ordered In0.5Sc0.5N (11-20) (space group #156), 5.3 Å thin film by AM05 (remark: doubtful: it includes the strain energy of another functional's geometry) -> γ_surf 1.5 J/m²
Pd4SnPbGe2 (space group #9) by LDA -> average DOS within approximately ±0.4 eV of the Fermi level 0.292 states/eV per atom, ΔE_mix vs. Pmn21 Pd2SnGe and Pmn21 Pd2PbGe 2.478 meV/atom